formula & symmetry & case & method & remark & result \\
\hline
the gas-phase ligand exchange Ni(CH2CHCH2)Cp + Si2H6 → NiHCp + CH2CHCH2SiH2SiH3 & - & - & ωB97X-D3(BJ) & - & Ni-H distance (new bond in the first product) 1.54 Å; Ni-H Mayer bond order (new bond in the first product) 0.97; Hirshfeld charge on the Ni in the first product 0.21 e; Si-C distance (new bond in the second product) 1.89 Å; Si-C Mayer bond order (new bond in the second product) 1.04; Hirshfeld charge on the Si at the reaction site in the second product 0.23 e \\
AlAu & P2$_1$/m, no. 11 & Au$_{Al}$, the 2e Al site whose nearest neighbor is Au at 2.61 Å, cell with β = 92° & PBEsol + dilute-defect thermodynamics & not checked against measurements & effective formation energy at low temperature (stoichiometric crystal) 0.95 eV \\